gaseous ZnMe(OSiMe3), name: methyl(trimethylsiloxo)zinc | ωB97X-D3(BJ) | Hirshfeld charge on the Zn atom: 0.57 e | Hirshfeld charge on the methyl ligand: -0.19 e | Hirshfeld charge on the trimethylsiloxo ligand: -0.38 e
gaseous Zn(MeCp)2⁺, doublet, cation of: bis(methylcyclopentadienyl)zinc | ωB97X-D3(BJ) | Hirshfeld charge on the Zn atom: 0.52 e | least positive Hirshfeld charge on one methylcyclopentadienyl ligand: 0.00 e | most positive Hirshfeld charge on one methylcyclopentadienyl ligand: 0.49 e | Hirshfeld spin population on the Zn atom: 0.01 | lowest Hirshfeld spin population on one methylcyclopentadienyl ligand: 0.03 | highest Hirshfeld spin population on one methylcyclopentadienyl ligand: 0.97
gaseous Zn(OEt)⁻, singlet, anion of: ethoxozinc | ωB97X-D3(BJ) | Hirshfeld charge on the Zn atom: -0.36 e | Hirshfeld charge on the ethoxo ligand: -0.64 e
gaseous ZnMeBr⁻, doublet, anion of: bromo(methyl)zinc | ωB97X-D3(BJ) | Hirshfeld charge on the Zn atom: -0.04 e | Hirshfeld charge on the methyl ligand: -0.40 e | Hirshfeld charge on the Br atom: -0.56 e | Hirshfeld spin population on the Zn atom: 0.75 | Hirshfeld spin population on the methyl ligand: 0.17 | Hirshfeld spin population on the Br atom: 0.08
gaseous ZnEt2(PMe3), name: diethyl(trimethylphosphine)zinc | ωB97X-D3(BJ) | Hirshfeld charge on the Zn atom: 0.37 e | Hirshfeld charge on each ethyl ligand: -0.30 e | Hirshfeld charge on the trimethylphosphine ligand: 0.22 e
gaseous Zn(OH)(acac), name: (acetylacetonato)(hydroxo)zinc | ωB97X-D3(BJ) | Hirshfeld charge on the Zn atom: 0.58 e | Hirshfeld charge on the hydroxo ligand: -0.34 e | Hirshfeld charge on the acetylacetonato ligand: -0.24 e
gaseous ZnMe(hfac)⁺, doublet, cation of: (hexafluoroacetylacetonato)(methyl)zinc | ωB97X-D3(BJ) | Hirshfeld charge on the Zn atom: 0.60 e | Hirshfeld charge on the methyl ligand: -0.08 e | Hirshfeld charge on the hexafluoroacetylacetonato ligand: 0.48 e | Hirshfeld spin population on the Zn atom: 0.01 | Hirshfeld spin population on the methyl ligand: 0.00 | Hirshfeld spin population on the hexafluoroacetylacetonato ligand: 0.99
gaseous ZnEt(OH), name: ethyl(hydroxo)zinc | ωB97X-D3(BJ) | Hirshfeld charge on the Zn atom: 0.54 e | Hirshfeld charge on the ethyl ligand: -0.20 e | Hirshfeld charge on the hydroxo ligand: -0.34 e
gaseous ZnH(iPr), name: hydrido(isopropyl)zinc | ωB97X-D3(BJ) | Hirshfeld charge on the Zn atom: 0.43 e | Hirshfeld charge on the lone H on the central Zn: -0.18 e | Hirshfeld charge on the isopropyl ligand: -0.25 e
gaseous ZnCl(NEt2), name: chloro(diethylamido)zinc | ωB97X-D3(BJ) | Hirshfeld charge on the Zn atom: 0.51 e | Hirshfeld charge on the Cl atom: -0.32 e | Hirshfeld charge on the diethylamido ligand: -0.19 e
gaseous ZnMe(NCO), name: (isocyanato)(methyl)zinc | ωB97X-D3(BJ) | Hirshfeld charge on the Zn atom: 0.60 e | Hirshfeld charge on the methyl ligand: -0.19 e | Hirshfeld charge on the isocyanato ligand: -0.42 e
gaseous ZnS⁺, doublet, cation of: zinc monosulfide | ωB97X-D3(BJ) | Hirshfeld charge on the Zn atom: 0.92 e | Hirshfeld charge on the S atom: 0.08 e | Hirshfeld spin population on the Zn atom: 0.04 | Hirshfeld spin population on the S atom: 0.96